First-principles data

## Co2Ir (P-6m2)
DFT (PBEsol) results
remark: not the ground state
ΔEf: 0.07 eV/atom